DFT results

Cl5 H1 Rb6 (C2/m) | r2SCAN+rVV10 | energy above hull: 11 meV/atom | cohesive energy: 3.09 eV/atom | density: 2.82 g/cm³